Sn2CO2, freestanding sheet, under an in-plane biaxial strain of +6%; PBEsol; mean normal membrane stress (tension positive) 5.008 N/m
lead(II) oxide, freestanding sheet, under an in-plane biaxial strain of +1%; LDA (remark: doubtful); mean normal membrane stress (tension positive) 0.616 N/m